Simulation summary

| Crystal | Space group | Case | Method | Mean distance to the nearest neighbour [Å] | Distance between the film's outermost nuclei [Å] | Shortest distance between two atoms [Å] |
|---|---|---|---|---|---|---|
| CoPdNi | P3m1 | (11-20) surface, 3.9 Å film | GGA-PBE | 2.404 | 2.766 | 2.208 |
| HfTi5N6 | C2/m | (100) surface, 13.6 Å film | GGA-PBEsol | 2.053 | 12.00 | 1.965 |